sodium hyperoxide in Pa-3, #205, (001) face, 10.9 Å thick film by rVV10 (remark: doubtful: it includes the strain energy of another functional's geometry) → surface energy 0.11 J/m²
CdCl2F2Rb2 in I4/mmm, #139, (100) face, 11.4 Å thick film by DFT-PBEsol → surface energy 0.27 J/m²
strontium yttrium tantalate in P21/c, #14, (010) face, 5.9 Å thick film by DFT-PBEsol → surface energy 1.11 J/m²
gallium monophosphide in P42/mnm, #136, (001) face, 7.7 Å thick film by PET-OMat-S (machine-learned potential) → surface energy 0.67 J/m²; vs measured: GaP (F-43m): surface energy 1.5 J/m² (single crystal, (110) face, indentation bend fracture)
PdZn5 in Cmmm, #65, (010) face, 17.3 Å thick film by DFT-r2SCAN → surface energy 1.26 J/m²
AlCu2InS2Se2 in C2, #5, (100) face, 13.8 Å thick film by DFT-HSE06 → surface energy 0.88 J/m²
AgCu7 in P4/mmm, #123, (110) face, 7.4 Å thick film by DFT-HSE06 (remark: doubtful: it includes the strain energy of another functional's geometry) → surface energy 1.26 J/m²
CaCoP2Rh in I-4m2, #119, (100) face, 7.8 Å thick film by optPBE-vdW (remark: doubtful: it includes the strain energy of another functional's geometry) → surface energy 1.22 J/m²